| crystal | space group | system | method | remark | greatest distance moved by any host atom [Å] |
|---|---|---|---|---|---|
| cubic TaIr7 | Fm-3m | neutral interstitial H (H_{i}), 32-atom cell | DFT-r2SCAN | - | 0.031 |
| Hf3Rh2Al3 | P-62m | neutral H interstitial, 24-atom cell | DFT-r2SCAN | - | 0.259 |
| tetragonal SrPdRhGe2 | P4/nmm | neutral interstitial N (N_{i}), 30-atom cell | DFT-r2SCAN | - | 0.269 |
| rhombohedral KCdN3O6 | R3 | neutral O interstitial (O_{i}), 33-atom cell | DFT-HSE06 | - | 0.614 |
| hexagonal Ba3CaRu2O9 | P63/mmc | neutral interstitial Ni (Ni_{i}), 30-atom cell | DFT-HSE06 | not the ground state | 0.571 |
| trigonal Sc3RuGa2Al3 | P31m | neutral interstitial H (H_{i}), 27-atom cell | DFT-r2SCAN | - | 0.075 |
| tetragonal Y8Sn5Bi | I-4 | neutral interstitial H (H_{i}), 28-atom cell | DFT-r2SCAN | - | 0.202 |
| monoclinic KHO | P21/c | neutral interstitial Cu (Cu_{i}), 24-atom cell | DFT-HSE06 | - | 2.391 |
| hexagonal KCuTe | P-6m2 | neutral K interstitial (K_{i}), 24-atom cell | DFT-r2SCAN | - | 0.478 |
| rhombohedral MgNi2AsO6 | R3 | neutral interstitial Cu (Cu_{i}), 40-atom cell | DFT-r2SCAN | doubtful | 0.269 |
| tetragonal U3Si2C2 | I4/mmm | neutral interstitial B (B_{i}), 35-atom cell | DFT-PBEsol | - | 1.048 |
| cubic LaPt4Zn | F-43m | neutral interstitial N (N_{i}), 24-atom cell | DFT-r2SCAN | - | 0.502 |
| Ga4TeSe3 | P21/m | neutral Ga interstitial, 32-atom cell | r²SCAN+D3(BJ) | - | 0.181 |
| Ba2Ir2BGe2 | C2/m | neutral B-on-Ir antisite, 28-atom cell | DFT-r2SCAN | - | 0.695 |
| orthorhombic Ge7C | Imm2 | neutral Ge-site vacancy (V_{Ge}) (site 5 of 7), 32-atom cell | DFT-r2SCAN | - | 0.576 |
| monoclinic YSc3Al4N8 | Cm | neutral interstitial O (O_{i}), 48-atom cell | DFT-r2SCAN | - | 0.691 |
| hexagonal Zr3SnTe8 | P63mc | neutral Zr interstitial (Zr_{i}), 24-atom cell | DFT-PBEsol | - | 0.712 |
| Ba3Sc2WO9 | P-3m1 | neutral O vacancy (next to 1 W), 30-atom cell | DFT-r2SCAN | - | 0.198 |
| tetragonal Na2H4AlO4Cl | P4/nmm | neutral Cl interstitial (Cl_{i}), 48-atom cell | DFT-PBEsol | - | 1.192 |
| TlSe-type InGaSe2 | I4/mcm | neutral He interstitial, 32-atom cell | DFT-r2SCAN | - | 0.331 |
| rhombohedral Cd8S6SeTe | R3m | neutral Te interstitial (Te_{i}), 48-atom cell | DFT-HSE06 | - | 1.471 |
| trigonal Cd4HgZnSe6 | P3m1 | neutral Se interstitial (Se_{i}), 48-atom cell | DFT-r2SCAN | - | 1.132 |
| monoclinic Zn3SbI3 | Pm | neutral Zn interstitial (Zn_{i}), 28-atom cell | DFT-PBEsol | - | 1.249 |
| tetragonal sodium zinc antimonide | P4/nmm | neutral Na interstitial (Na_{i}), under -1.5% of biaxial strain in the (001) plane, 24-atom cell | DFT-PBEsol | - | 0.389 |
| tetragonal Ca2Pd3NiAs4 | P-4m2 | neutral Ni interstitial (Ni_{i}), 30-atom cell | DFT-r2SCAN | - | 0.382 |
| tetragonal HfZr4Ag | P4/mmm | neutral interstitial C (C_{i}), 24-atom cell | DFT-r2SCAN | - | 0.093 |
| RhIn5 | Pmma | neutral In vacancy (site 1 of 4), 24-atom cell | DFT-r2SCAN | - | 0.250 |
| Zr4FeGa | P4/mcc | neutral C interstitial, 24-atom cell | DFT-r2SCAN | - | 0.563 |
| hexagonal PdIn | P6/mmm | neutral Pd interstitial (Pd_{i}), 36-atom cell | DFT-r2SCAN | - | 0.295 |
| rhombohedral Ca3Cu4 | R-3 | neutral interstitial C (C_{i}), 28-atom cell | DFT-PBEsol | - | 0.937 |
| tetragonal CuMnTe2 | P-4m2 | neutral Cu interstitial (Cu_{i}), 32-atom cell | DFT-r2SCAN | - | 0.139 |
| YCu3Al2 | P6/mmm | neutral N interstitial, 36-atom cell | DFT-r2SCAN | - | 0.291 |